First-principles data

| compound | symmetry | functional | calculated G0W0+SOC direct band gap [eV] | calculated Eg,dir − Eg (G0W0+SOC) [eV] |
|---|---|---|---|---|
| Na₂ScIO₆ | R-3 | G0W0 from r2SCAN (with r2SCAN's spin-orbit coupling added) | 5.28 | 0.09 |
| AlGeSe | R-3m | G0W0 from r2SCAN (with r2SCAN's spin-orbit coupling added) | 1.65 | 0.04 |
| BaTe₂ | I4/mcm | G0W0 from r2SCAN (with r2SCAN's spin-orbit coupling added) | 2.27 | 0.76 |
| BaAuTeF | Cmme | G0W0 from r2SCAN (with r2SCAN's spin-orbit coupling added) | 2.55 | 0.02 |
| KZn₄Sb₃O₁₂ | R3 | G0W0 from r2SCAN (with r2SCAN's spin-orbit coupling added) | 4.49 | 0.21 |
| Zn(OH)F | Pnma | G0W0 from r2SCAN (with r2SCAN's spin-orbit coupling added) | 6.22 | 0.00 |
| InGaS₃ | R3m | G0W0 from r2SCAN (with r2SCAN's spin-orbit coupling added) | 2.76 | 0.15 |
| La₂O₂Te | I4/mmm | G0W0 from r2SCAN (with r2SCAN's spin-orbit coupling added) | 3.66 | 0.50 |